RPBE run on B at the Σ9 (221)[1-10] symmetric tilt grain boundary in fcc Cu, one solute atom per 0.77 nm² (remark: the same calculation in r2SCAN missed its lab check) finished: min E_seg vs. interstitial solute in bulk Cu (E_seg < 0: segregation favored) = -1.06 eV
PBEsol run on H segregated to the coincidence interface between Cu(111) and Ti(0001), one solute atom per 0.66 nm², matched at 4:3 surface cells, rotated by 30°, Ti strained by -0.6% and -0.6% (remark: not checked against measurements; an idealized interface, with no sites tried inside the Ti) finished: min E_seg vs. interstitial solute in bulk Cu (E_seg < 0: segregation favored) = -0.80 eV